Simulation summary

r2SCAN on HSE06 geometries run on monoclinic HfO2 (P21/c), H–W defect pair (H_i–W_Hf), spin-1 center in the +1 charge state, symmetry close to C1 finished: total hydrogen spin population = 0.02 electrons, total hafnium spin population = 0.06 electrons, total oxygen spin population = 0.43 electrons, total tungsten spin population = 1.49 electrons
PBEsol on HSE06 geometries run on rutile SnO2 (P42/mnm), H–Zn defect pair (H_i–Zn_Sn), defect charge 0, electron spin 1/2, point symmetry ~C1 finished: total hydrogen spin population = 0.00 electrons, total oxygen spin population = 1.03 electrons, total tin spin population = -0.03 electrons, total zinc spin population = 0.00 electrons